monoclinic CoRh (C2/m)
functional: GGA-PBEsol
average volume per atom: 12.0 Å^3/atom

Ba2AsH (P4/nmm)
functional: vdW-DF3-opt2
average volume per atom: 27.9 Å^3/atom